First-principles data

HISS run on tetragonal AgIn4(001) surface (I4/m, tetragonal), 7.3 Å film (remark: doubtful: the cell's symmetry or starting geometry may have kept it from a lower structure) finished: work function = 4.3 eV
r2SCAN+D3(BJ) run on ScAgTe2 (P-421m), (001) surface, 4.6 Å film finished: electron affinity = 4.0 eV
DFT-PBEsol run on hexagonal FePt3(0001) surface (P63/mmc, hexagonal), 8.9 Å film finished: largest spin moment on one atom = 3.259 μB
HSE06+D3(BJ) run on HfZr3Se4Te4 (Cm), Sb substituting for Te (site 4 of 4), 6.25% Sb finished: density of states within about 0.4 eV of the Fermi level = 0.116 states/eV per atom
HSE12 run on tetragonal TaNb2W5 (I4/mmm, tetragonal), V(W)[0] (next to 4 Nb, 2 Ta and 2 W), 32-atom cell finished: density of states within about 0.4 eV of the Fermi level = 0.508 states/eV per atom
DFT-r2SCAN run on rhombohedral HgAl2SnO6 (R-3, rhombohedral) finished: volume = 13 Å³/atom
DFT-HSE06 run on orthorhombic K2VCl3F (Immm, orthorhombic) (remark: not the ground state) finished: volume = 24 Å³/atom
vdW-DF-cx run on L21 TiMn2Ge finished: magnetic moment = 0.5 μB/atom